* bare (111)-oriented aluminum surface, ordered monolayer of the amine C8H19N (R-NH2 → RNH2*, R = octyl), 4.84 molecules per nm², 1 per cell: rev-vdW-DF2 (remark: not checked against measurements; a thicker slab binds a little more weakly) per-molecule reaction energy ΔEr (from the uncoated surface and gaseous reactant, ΔEr < 0 favorable) -1.21 eV, energy change per unit area on reaction of the gas with the uncoated surface (negative if energy is released) -5.8 eV/nm²
* bare (111)-oriented silver surface, ordered monolayer of the thiol C6HF5S (R-SH → RS* + ½ H2, R = pentafluorophenyl), 3.97 molecules per nm², 2 per cell: rev-vdW-DF2 (remark: not checked against measurements; without the metal adatoms that real thiolates bind) per-molecule reaction energy ΔEr (from the uncoated surface and gaseous reactant, ΔEr < 0 favorable) -0.93 eV, energy change per unit area on reaction of the gas with the uncoated surface (negative if energy is released) -3.7 eV/nm²
* bare NiAl(110), ordered monolayer of the carboxylic acid C12H24O2 (R-COOH → RCOO* + ½ H2, R = undecyl), 3.46 molecules per nm², 2 per cell: BEEF-vdW on rev-vdW-DF2 geometries (remark: not checked against measurements) per-molecule reaction energy ΔEr (from the uncoated surface and gaseous reactant, ΔEr < 0 favorable) -2.02 eV, work function of the surface without the monolayer 4.89 eV
* clean α-Al2O3(0001) surface, ordered monolayer of the carboxylic acid C12H25NO2 (R-COOH → RCOO* + H*, R = 11-aminoundecyl, H* on a surface anion), 5.11 molecules per nm², 1 per cell: rev-vdW-DF2 (remark: not checked against measurements) per-molecule reaction energy ΔEr (from the uncoated surface and gaseous reactant, ΔEr < 0 favorable) -3.07 eV, energy change per unit area on reaction of the gas with the uncoated surface (negative if energy is released) -15.7 eV/nm²